Simulation summary

optB88-vdW//rev-vdW-DF2 run on formation of adsorbed 1,3-cyclohexadiene and O* from cyclo[CH(O)CH2CH2CHCHCH]* on Ru(0001), chd: 1,3-cyclohexadiene (remark: not checked against measurements) finished: energy change of the surface reaction, each species adsorbed on its own = -0.78 eV